zirconium indium hydride Zr6In2H (space group Fm-3m) | r²SCAN | interband imaginary permittivity ε″ at 3 eV: 16 | interband imaginary permittivity ε″ at 5 eV: 5.3
Ti4C2ON (space group R-3m) | r²SCAN | interband imaginary permittivity ε″ at 3 eV: 8.9 | interband imaginary permittivity ε″ at 5 eV: 8.9
intermetallic SrCaPdAu (space group F-43m) | r²SCAN | interband imaginary permittivity ε″ at 3 eV: 6.4 | interband imaginary permittivity ε″ at 5 eV: 4.9
ZrIrAl5 (space group P4/mmm) | r²SCAN | interband imaginary permittivity ε″ at 0.5 eV: 18 | interband imaginary permittivity ε″ at 0.75 eV: 24 | interband imaginary permittivity ε″ at 1 eV: 19 | interband imaginary permittivity ε″ at 1.25 eV: 19 | interband imaginary permittivity ε″ at 1.5 eV: 16 | interband imaginary permittivity ε″ at 2 eV: 17
Ba2In2Sb2P (space group P-1) | r²SCAN+rVV10 | interband imaginary permittivity ε″ at 0.5 eV: 17 | interband imaginary permittivity ε″ at 0.75 eV: 21 | interband imaginary permittivity ε″ at 1 eV: 20 | interband imaginary permittivity ε″ at 1.25 eV: 14 | interband imaginary permittivity ε″ at 1.5 eV: 12 | interband imaginary permittivity ε″ at 2 eV: 12
intermetallic Ta4NbW3 (space group Pmmm) | r²SCAN | interband imaginary permittivity ε″ at 3 eV: 17 | interband imaginary permittivity ε″ at 5 eV: 22
Ti2Ni2Rh2GaAl (space group P-4m2) | r²SCAN | interband imaginary permittivity ε″ at 3 eV: 20 | interband imaginary permittivity ε″ at 5 eV: 10
intermetallic CaLaMg2Ni (space group P4/mmm) | r²SCAN | interband imaginary permittivity ε″ at 0.5 eV: 28 | interband imaginary permittivity ε″ at 0.75 eV: 21 | interband imaginary permittivity ε″ at 1 eV: 32 | interband imaginary permittivity ε″ at 1.25 eV: 20 | interband imaginary permittivity ε″ at 1.5 eV: 15 | interband imaginary permittivity ε″ at 2 eV: 12
zirconium rhodium germanide Zr2Rh3Ge (space group P63/mmc) | r²SCAN | interband imaginary permittivity ε″ at 0.5 eV: 73 | interband imaginary permittivity ε″ at 0.75 eV: 46 | interband imaginary permittivity ε″ at 1 eV: 34 | interband imaginary permittivity ε″ at 1.25 eV: 46 | interband imaginary permittivity ε″ at 1.5 eV: 40 | interband imaginary permittivity ε″ at 2 eV: 27
intermetallic ScHf2Ir4Zn (space group R-3m) | r²SCAN | interband imaginary permittivity ε″ at 3 eV: 12 | interband imaginary permittivity ε″ at 5 eV: 17
intermetallic MgNbRhIr (space group F-43m) | r²SCAN | interband imaginary permittivity ε″ at 3 eV: 26 | interband imaginary permittivity ε″ at 5 eV: 13
intermetallic Y2Mg7 (space group Cmcm) | r²SCAN | interband imaginary permittivity ε″ at 3 eV: 8.9 | interband imaginary permittivity ε″ at 5 eV: 3.5
intermetallic Au8Sn2Bi (space group C2/m) | r²SCAN | interband imaginary permittivity ε″ at 0.5 eV: 122 | interband imaginary permittivity ε″ at 0.75 eV: 78 | interband imaginary permittivity ε″ at 1 eV: 61 | interband imaginary permittivity ε″ at 1.25 eV: 43 | interband imaginary permittivity ε″ at 1.5 eV: 34 | interband imaginary permittivity ε″ at 2 eV: 19
intermetallic Y3RuPt2 (space group Cmmm) | r²SCAN | interband imaginary permittivity ε″ at 0.5 eV: 74 | interband imaginary permittivity ε″ at 0.75 eV: 50 | interband imaginary permittivity ε″ at 1 eV: 31 | interband imaginary permittivity ε″ at 1.25 eV: 26 | interband imaginary permittivity ε″ at 1.5 eV: 21 | interband imaginary permittivity ε″ at 2 eV: 12
lanthanum copper gallium phosphide LaCu2GaP (space group I4mm) | r²SCAN | interband imaginary permittivity ε″ at 3 eV: 13 | interband imaginary permittivity ε″ at 5 eV: 8.9
intermetallic NiPt (space group R-3m) | r²SCAN | interband imaginary permittivity ε″ at 0.5 eV: 47 | interband imaginary permittivity ε″ at 0.75 eV: 52 | interband imaginary permittivity ε″ at 1 eV: 51 | interband imaginary permittivity ε″ at 1.25 eV: 35 | interband imaginary permittivity ε″ at 1.5 eV: 34 | interband imaginary permittivity ε″ at 2 eV: 23
VCrRuAl (space group F-43m) | r²SCAN | interband imaginary permittivity ε″ at 3 eV: 28 | interband imaginary permittivity ε″ at 5 eV: 8.8
intermetallic Ir8Pd (space group I4/mmm) | r²SCAN | interband imaginary permittivity ε″ at 3 eV: 17 | interband imaginary permittivity ε″ at 5 eV: 5.8
gold antimonide Au2Sb3 (space group R-3m) | r²SCAN | interband imaginary permittivity ε″ at 3 eV: 5.5 | interband imaginary permittivity ε″ at 5 eV: 2.5
ordered BaMg0.5Zn0.5 (space group P4/mmm) | r²SCAN | interband imaginary permittivity ε″ at 0.5 eV: 61 | interband imaginary permittivity ε″ at 0.75 eV: 33 | interband imaginary permittivity ε″ at 1 eV: 23 | interband imaginary permittivity ε″ at 1.25 eV: 14 | interband imaginary permittivity ε″ at 1.5 eV: 8.6 | interband imaginary permittivity ε″ at 2 eV: 14
intermetallic Ti4NiRu (space group P4/mmm) | r²SCAN | interband imaginary permittivity ε″ at 3 eV: 20 | interband imaginary permittivity ε″ at 5 eV: 10
intermetallic W2RuIr5 (space group Amm2) | r²SCAN | interband imaginary permittivity ε″ at 0.5 eV: 38 | interband imaginary permittivity ε″ at 0.75 eV: 35 | interband imaginary permittivity ε″ at 1 eV: 36 | interband imaginary permittivity ε″ at 1.25 eV: 35 | interband imaginary permittivity ε″ at 1.5 eV: 32 | interband imaginary permittivity ε″ at 2 eV: 32
yttrium indium selenide Y4InSe3 (space group Cmmm) | r²SCAN+rVV10 | interband imaginary permittivity ε″ at 0.5 eV: 28 | interband imaginary permittivity ε″ at 0.75 eV: 23 | interband imaginary permittivity ε″ at 1 eV: 20 | interband imaginary permittivity ε″ at 1.25 eV: 14 | interband imaginary permittivity ε″ at 1.5 eV: 11 | interband imaginary permittivity ε″ at 2 eV: 10
intermetallic Mg2Ag5Au5 (space group C2/m) | r²SCAN | interband imaginary permittivity ε″ at 3 eV: 5.1 | interband imaginary permittivity ε″ at 5 eV: 4.0